We ran HLE17 on LiSbTe2 (space group R-3m, #166) and found that its computed E_gap is 1.1 eV.